Computed values

DFT (r2SCAN) run on hafnium nickel phosphide HfNi4P2 [P42/mnm], after r2SCAN structural relaxation finished: Sharvin conductance per unit area through the (001) plane = 0.667 ×10¹⁵ S/m², Sharvin conductance per unit area through the (100) plane = 0.600 ×10¹⁵ S/m², Sharvin conductance per unit area through the (110) plane = 0.620 ×10¹⁵ S/m², Sharvin conductance per unit area through the (101) plane = 0.652 ×10¹⁵ S/m², Sharvin conductance per unit area through the (111) plane = 0.640 ×10¹⁵ S/m²